Computed values

Formula  System  Method  Remark  Result
amorphous HfO2 surface with an OH density of 6.7 nm⁻²  reaction OH* + FC6H4NH2 → C6H5FN* + H2O, surface cell area 1.19 nm²  r2SCAN+rVV10  one patch of a glass that a learned potential made  Bader charge of the reacting Hf atom at the transition state 2.72 e; Bader charge of the reacting O atom at the transition state -1.26 e; Bader charge of the reacting N atom at the transition state -1.31 e; Bader charge of the reacting H atom at the transition state 0.59 e
hydroxylated (101) surface of α-cristobalite SiO2, 4.9 OH nm⁻², all single silanols  reaction O-Hf(NEt2)3* + NH3 → O-Hf(NH2)(NEt2)2* + HNEt2 (co-reactant's ligand exchange; following O-H* + Hf(NEt2)4 → O-Hf(NEt2)3* + HNEt2; the grafted Hf is bonded to one O and one OH of the surface), 1.63 nm² supercell  r2SCAN+rVV10  -  Bader charge of the reacting Hf atom at the transition state 2.54 e; Bader charge of the reacting H atom at the transition state 0.48 e